First-principles data

compound	system	functional	quadrupole coupling eQVzz/h of ²⁷Al [MHz]	net spin on the atom (in its Voronoi cell) [electrons]
AlN	$\mathrm{Ca_{Al}}$–$\mathrm{Va_{N}}$, charge +1, spin 1/2, about Cs symmetry, nucleus: Al with 4 N at 1.85 to 1.91 Å, 2.94 Å from the atom with the most spin, mean of 2 alike	PBEsol on HSE06 geometries	-3.84	0.004
α-Al$_{2}$O$_{3}$	$\mathrm{C_{O}}$–$\mathrm{Hf_{Al}}$, charge 0, spin 1/2, about C1 symmetry, nucleus: Al with 5 O at 1.87 to 2.06 Å and 1 C at 1.91 Å, 1.91 Å from the atom with the most spin	DD-PBE0 on HSE06 geometries	-13.8	0.005